Crystal & Symmetry & System & Functional & Remark & Result \\
\hline
orthorhombic Li2O3Si & Cmc21 & V(O)⁰ (4-fold site), supercell size: 36 atoms, reference: pure elements & DFT (r2SCAN) & - & formation energy 6.1 eV \\
triclinic Ca4In3Mg6Zn & P1 & - & DFT-PBEsol & - & volume 26 Å³ per atom \\
rhombohedral RbS2Sc & R-3m & (11-20) facet, film 5.7 angstroms in thickness & TASK & - & ionization energy 4.1 eV \\
orthorhombic AgAl6NiTi4 & Imm2 & V(Al)⁰ (site 3 of 6), supercell size: 24 atoms, reference: pure elements & optB86b-vdW & doubtful: it includes the strain energy of another functional's geometry & formation energy 2.3 eV \\
trigonal Ba2PdSn6 & P-3m1 & (10-10) facet, film 11.9 angstroms in thickness & DFT (r2SCAN) & - & surface energy 0.4 J/m² \\
trigonal Co6FePd & P3m1 & (11-20) facet, film 5.0 angstroms in thickness & DFT (r2SCAN) & - & calculated band gap 0.0 eV \\
cubic BaGePt & P213 & K(Ba), doped with 25% potassium & DFT-PBEsol & - & density of states within about 0.4 eV of the Fermi level 0.414 states/eV per atom \\
tetragonal AlRh4 & I4/m & (110) facet, film 12.6 angstroms in thickness & DFT-PBEsol & - & density of states within about 0.2 eV of the Fermi level 1.222 states/eV per atom \\
hexagonal Al5SnSr5 & P-6m2 & V(Al)⁰ (6-fold site), supercell size: 44 atoms & HSE12s & - & density of states within about 0.4 eV of the Fermi level 0.289 states/eV per atom \\
Ti3Ta2NbRu6 & P-3m1 & - & r²SCAN+rVV10+SOC & - & density of states within about 0.4 eV of the Fermi level 0.990 states/eV per atom \\
monoclinic Au6HfIn & C2/m & V(Au)⁰ (next to 8 Au, 1 Hf and 3 In), supercell size: 32 atoms & DFT (r2SCAN) & - & mean outward shift of the defect site's first shell of neighbours -0.068 Å; largest shift of a host atom 0.181 Å \\
monoclinic HfS3Se3Zr2 & Cm & - & rev-vdW-DF2 & - & volume 24 Å³ per atom \\
orthorhombic AlLa5Ni2 & Fmmm & - & DFT-PBEsol & - & lattice constant a 11.13 Å; lattice constant b 11.16 Å; lattice constant c 13.32 Å \\
tetragonal Hf4N4Nb & I4/m & Nb(Hf)⁰, supercell size: 36 atoms & DFT-PBEsol & - & density of states within about 0.4 eV of the Fermi level 0.331 states/eV per atom \\
tetragonal In5LaMn & P4/mmm & - & r²SCAN+rVV10 & - & density of states within about 0.4 eV of the Fermi level 0.498 states/eV per atom; spin polarisation near the Fermi level -13.52 %; largest spin moment on one atom 3.844 μB \\
monoclinic Ba2InPt2 & C2/c & (010) facet, film 6.2 angstroms in thickness & r²SCAN+SOC & - & work function 2.4 eV \\